Q: What does r2SCAN+rVV10 give for Mg in place of Al paired with Hf in place of Al at the 180° domain wall on (10-10) in wurtzite AlN (the zigzag inversion boundary IDB*, charge 0, defect at (0.333, 0.667, 0) and (-0.333, 0.333, -0.5) of the non-polar parent's cell, one defect per 93 Å² of wall)?
A: The d_min(Mg) at the lowest-energy domain-wall site is 2.01 Å, the q_Bader(Mg) at the most stable domain-wall site is 1.69 e, the d_min(Hf) at the lowest-energy domain-wall site is 2.00 Å, the q_Bader(Hf) at the most stable domain-wall site is 2.33 e, the distance from Mg to its nearest bonded neighbour in the preferred domain is 2.01 Å and the Bader charge on Mg in the energetically favored domain is 1.69 e.

Q: What does r2SCAN+rVV10 give for Mg in place of Al at the 180° domain wall on (21-30) in wurtzite AlN (an IDB* with a kink every 2½ cells, whose step moves those kinks, at -2% biaxial strain across the polar axis, charge -1, one defect per 81 Å² of wall)?
A: The d_min(Mg) at the lowest-energy domain-wall site is 1.99 Å, the q_Bader(Mg) at the most stable domain-wall site is 1.69 e, the distance from Mg to its nearest bonded neighbour in the preferred domain is 1.99 Å and the Bader charge on Mg in the energetically favored domain is 1.69 e.

Q: What does r2SCAN+rVV10 give for wurtzite AlN with Mg on an Al site and O on an N site, paired, at the 180° domain wall on (21-30) (IDB*, kink density 1 per 2.5 cells, wall displacement via kink migration, defect charge state q = 0, located at (0.333, 0.667, 0) and (-0.333, 0.333, 0) in the non-polar reference (parent) cell, wall coverage one per 82 Å²)?
A: The d_min(Mg) at the lowest-energy domain-wall site is 1.98 Å, the q_Bader(Mg) at the most stable domain-wall site is 1.70 e, the d_min(O) at the lowest-energy domain-wall site is 1.84 Å, the q_Bader(O) at the most stable domain-wall site is -1.79 e, the distance from Mg to its nearest bonded neighbour in the preferred domain is 1.99 Å and the Bader charge on Mg in the energetically favored domain is 1.70 e.